First-principles data

the gas-phase reaction AlH2(OEt) → AlH2(OH) + C2H4; transition-state theory on r²SCAN-D4//PBE0-D3(BJ) (remark: not checked against measurements); log10 of the high-pressure-limit rate constant in s⁻¹ at 200 °C: -14.5; log10 of the high-pressure-limit rate constant in s⁻¹ at 300 °C: -9.6; log10 of the high-pressure-limit rate constant in s⁻¹ at 400 °C: -6.1
gas-phase reaction AsH2(hmds) → AsH2 + hmds, hmds: bis(trimethylsilyl)amido; ωB97M-V//PBE0-D3(BJ) (remark: not checked against measurements); BDE_298: 285.1 kJ/mol; reaction free energy at 298 K and 1 bar: 227 kJ/mol; reaction free energy at 500 K and 1 bar: 189 kJ/mol; reaction free energy at 700 K and 1 bar: 151 kJ/mol
gas-phase dissociative ionization e⁻ + CoMe(CO) → Co(CO) + CH3⁺ + 2 e⁻; CCSD(T)//ωB97X-D3(BJ) (remark: not checked against measurements); reaction threshold energy from thermochemistry at 0 K: 12.62 eV
sublimation 1/4 Zn4(C5H9O)4(Et)4(s) → ZnC7H14O(g) (C5H9O has SMILES [O-]C1CCCC1), molecular crystal, space group P21, 2 formula units per primitive cell; PBE0-D4//rev-vdW-DF2 (remark: the same calculation in rev-vdW-DF2 missed its lab check on differences between like compounds); magnitude of the static lattice energy (vibrations neglected): 168.7 kJ/mol; approximate solid-to-gas enthalpy change at 298 K (static energy change − 2RT): 163.7 kJ/mol
β-Si3N4(0001) with 6.0 NH2/nm² and 6.0 NH/nm², band of the Si-N stretch of NH2 bonded to Si (mixed with the motion of the slab's own bonds; bend of NH bonded to two Si; one mode per cell) at the reacting site after the step N-HfCl3* + NH3 → N-HfCl2(NH2)* + HCl (earlier: HfCl4 binds at N-H and loses Cl as HCl), 1.5 nm² cell; rev-vdW-DF2 (remark: such values missed their lab check in r2SCAN+rVV10; the product may have lower forms); vibrational frequency in the harmonic approximation: 785 1/cm
zinc impurity at the (10-13)[1-210] symmetric tilt boundary in hexagonal close-packed ruthenium, one solute atom per 0.67 nm²; DFT-r2SCAN (remark: only its sign was checked against measurements; the host has moments that may be an artifact); change in Griffith work of interfacial separation per solute atom (Rice-Wang, negative if embrittling), solute at the energetically preferred site on either fracture surface: -1.03 eV; ΔW_sep per unit area with the solute on its preferred fracture surface, at the most stable site: -0.25 J m⁻²
antipolar orthorhombic Pbca Hf0.5Zr0.5O2 with a scandium cation fraction of 6.25% and a compensating oxygen-vacancy concentration of 1.56% of O sites, clamped to the polar phase's (001) plane at -2% biaxial strain, in its own lowest orientation, one quasi-random Hf15Zr15Sc2O63 cell; r²SCAN+rVV10 (remark: not checked against measurements); calculated bandgap energy (counting any defect levels): 3.99 eV
amorphous HfO2 with 6.7 OH per nm², reaction BuPO3H2 → O2P(OH)Bu* + H* (by O-H scission; BuPO3H2 = butylphosphonic acid), 1.19 nm² cell; optB88-vdW//r²SCAN+rVV10 (remark: r2SCAN+rVV10 missed its lab check on barriers; a lower path may exist; one patch of a glass that a learned potential made); activation barrier from the adsorbed state: 0.01 eV; transition-state energy relative to the separated reactants: -2.15 eV